Cd2ZnSeTe2 [C222] by optPBE-vdW → V/N 28.8 Å³/atom
Ta2NbTi3C3 [P3m1] by DFT-r2SCAN → V/N 13.5 Å³/atom
tetragonal YAuCuSi2 [I-4m2] by DFT-HSE06 → V/N 17.0 Å³/atom
tetragonal HfZr3Ag2 [P4mm] by PET-OMAD-S (machine-learned potential) → V/N 20.4 Å³/atom
tetragonal La3ZnIn2 [P4/mmm], ε_biax = +2.25% in the (001) plane by r2SCAN+SOC → V/N 30.0 Å³/atom
trigonal TiTaGaC [P-3m1], ε_biax = +1.5% in the (0001) plane by DFT-PBEsol → V/N 13.9 Å³/atom
BeS [P42/mnm] by DFT-r2SCAN → V/N 15.1 Å³/atom
tetragonal CaCu3B [P4mm] by DFT-r2SCAN → V/N 13.8 Å³/atom
hexagonal YAgGa [P6_3/mmc] by MS-PBEl → V/N 21.3 Å³/atom
orthorhombic Cl3F [Cmc2_1], external pressure of 2 GPa by r2SCAN+D3(BJ) → V/N 20.8 Å³/atom
tetragonal YMnIr2Al [I-4m2] by BEEF-vdW (remark: not the ground state) → V/N 18.2 Å³/atom
triclinic YLu3S8 [P1] by DFT-r2SCAN → V/N 21.9 Å³/atom